DFT results

* a-In-Ga-O (cation ratio In:Ga = 1:5), Ga atom (bonded to 5 O; 3.58 Å from the defect) at an O vacancy holding one H (charge +1; as H on metal; the missing O was bonded to 4 Ga; nearest metals Ga at 1.9 Å, Ga at 2.2 Å, Ga at 2.3 Å, Ga at 2.5 Å and Ga at 3.3 Å): DFT-r2SCAN (remark: not checked against measurements; a learned potential made the glass; without the cell's charged background, about 0.2 eV higher per unit of positive charge; with the core hole its sign may differ) initial-state Ga 1s binding energy relative to the average for gallium in the defect-free film -0.05 eV, initial-state Ga 1s core-level shift (CLS) from the same atom's binding energy in the pristine structure 0.19 eV